Calculated properties

| crystal | system | method | remark | log10(net TOF / s⁻¹) at 150 °C, without competing reactions | log10(net TOF / s⁻¹) at 250 °C, without competing reactions | log10(net TOF / s⁻¹) at 350 °C, without competing reactions |
|---|---|---|---|---|---|---|
| a-SiO₂ (4.1 OH/nm²) | reaction O-H* + Hf(NMe2)4 → O-Hf(NMe2)3* + HNMe2 (Hf(NMe2)4 = tetrakis(dimethylamido)hafnium) at a full inhibitor layer of (3-aminopropyl)triethoxysilane (bound by APTES + H* → SiC7H18NO2* + C2H6O; 1.4 per nm²), 1.45 nm² surface unit cell, gas-phase pressure of 10 Pa | transition-state theory on optB88-vdW//r2SCAN+rVV10 | not checked against measurements; from a constrained structure, not a true saddle; one patch of a glass that a learned potential made; the slab has a lower form; with estimated vibrations | 3.2 | 2.1 | 1.4 |